1. Al8Mo3(100) surface (C2/m, monoclinic), 4.5 Å thick film: DFT-LDA (remark: doubtful: it includes the strain energy of another functional's geometry) γ_surf 2.26 J m-2
2. AgCd2GaS4 (I-42m), (100) surface, 8.6 Å film: PET-OMAD-S (machine-learned potential) γ_surf 0.66 J m-2
3. Co2InNb2(100) surface (P4/mbm, tetragonal), 3.5 Å thick film: vdW-DF (remark: doubtful: it includes the strain energy of another functional's geometry) γ_surf 2.11 J m-2
4. ordered Cd0.6Hg0.4S(100) surface (Imm2, orthorhombic), 8.3 Å thick film: Stillinger-Weber (force field) γ_surf 0.82 J m-2
5. YPtAg2 (I4/mmm), (100) surface, 6.0 Å film: PET-OMAD-S (machine-learned potential) γ_surf 1.57 J m-2
6. Hf4CoBi2 (I4/mcm), (100) surface, 10.9 Å film: r2SCAN meta-GGA γ_surf 1.26 J m-2
7. magnesium boronitride(110) surface (P4/mmm, tetragonal), 6.5 Å thick film: TPSS (remark: doubtful: it includes the strain energy of another functional's geometry) γ_surf 0.74 J m-2
8. CuSnSb2 (I-42d), (110) surface, 6.5 Å film: DFT (PBEsol) γ_surf 0.59 J m-2
9. CN5Nb4Ta2(100) surface (C2/m, monoclinic), 16.9 Å thick film: DFT (PBEsol) γ_surf 2.62 J m-2
10. Co2FeNi2(110) surface (I4mm, tetragonal), 7.0 Å thick film: HSE06 hybrid DFT (remark: doubtful: it includes the strain energy of another functional's geometry) γ_surf 1.66 J m-2
11. TiIrP (P-62m), (10-10) surface, 5.4 Å film: DFT (PBEsol) γ_surf 2.50 J m-2
12. Au3Cu(10-10) surface (P63/mmc, hexagonal), 9.7 Å thick film: HSE06 hybrid DFT (remark: doubtful: it includes the strain energy of another functional's geometry) γ_surf 0.93 J m-2
13. ordered W0.4Mo0.6(110) surface (I4/mmm, tetragonal), 4.4 Å thick film: PET-OMat-S (machine-learned potential) γ_surf 2.81 J m-2
14. C2OTi3(010) surface (C2/m, monoclinic), 13.6 Å thick film: r2SCAN meta-GGA γ_surf 2.61 J m-2
15. BiOsSe(001) surface (P21/c, monoclinic), 12.0 Å thick film: DFT (PBEsol) γ_surf 1.19 J m-2
16. hcp gold(11-20) surface, 4.3 Å thick film: EAM (force field) γ_surf 0.95 J m-2 [measured: Au (fcc, Fm-3m): mean surface energy 1.4 J/m²]
17. KPtRbTe2(100) surface (Imm2, orthorhombic), 6.0 Å thick film: DFT (PBEsol) γ_surf 0.69 J m-2
18. Ru4Pt3 (I4/mmm), (110) surface, 9.5 Å film: DFT (PBEsol) γ_surf 3.01 J m-2
19. Se2Y3(11-20) surface (R-3m, rhombohedral), 7.8 Å thick film: DFT (PBEsol) γ_surf 1.05 J m-2
20. CuMg6Zn(100) surface (I4/mmm, tetragonal), 4.4 Å thick film: HSE06 hybrid DFT (remark: doubtful: it includes the strain energy of another functional's geometry) γ_surf 0.77 J m-2
21. BiFO3S(110) surface (P21/m, monoclinic), 7.6 Å thick film: HSE06 hybrid DFT (remark: doubtful: it includes the strain energy of another functional's geometry) γ_surf 0.27 J m-2
22. CrKSeTe(11-20) surface (R3m, rhombohedral), 5.9 Å thick film: r2SCAN meta-GGA γ_surf 0.49 J m-2
23. CrMoNbTa(110) surface (F-43m, cubic), 8.9 Å thick film: DFT (PBEsol) γ_surf 2.88 J m-2
24. Ga2IrZr(010) surface (Cmcm, orthorhombic), 9.7 Å thick film: HSE06 hybrid DFT (remark: doubtful: it includes the strain energy of another functional's geometry) γ_surf 1.79 J m-2